K₄CdAs₂ [R-3m] was studied in LDA, where its computed direct band gap equals 0.766 eV.

PbCdSSe [P3m1] was studied in PBEsol on HSE06 bands with spin–orbit coupling, where its electron mobility averaged over all directions at room temperature equals 101.4 cm2/V·s, its basal-plane component of the electron mobility tensor at room temperature equals 142.4 cm2/V·s and its μn (∥ c, T = 300 K) equals 19.45 cm2/V·s.